Calculated properties

AgInSSe in I2₁2₁2₁; DD-r²SCANH with spin-orbit coupling; minimum direct energy gap less the fundamental gap with the dielectric-dependent hybrid DD-r²SCANH 0.00 eV